Formula & Space group & Method & Remark & Result \\
\hline
orthorhombic Re23OsAl24Si24 & Amm2, no. 38 & r2SCAN & - & ΔEf -0.52 eV/atom \\
hexagonal K2Ni3C14Te4 & P6/m, no. 175 & r2SCAN & - & average volume per atom 17.5 A^3/atom \\
orthorhombic HfZnGa5P7(1 0 1) surface & C222, no. 21 & r2SCAN & on (101), C next to Hf, H to P & EFS(CH4 dissociation, adjacent fragments, r²SCAN) -0.86 eV \\
Ca2Al2O5 & Ima2 & r2SCAN & - & K0 155 GPa \\